PET-OMat-S (machine-learned potential) run on Al4P2AsSb (space group R3m, no. 160) finished: lowest optical phonon at the zone centre (negative if imaginary) = 48.72 cm⁻¹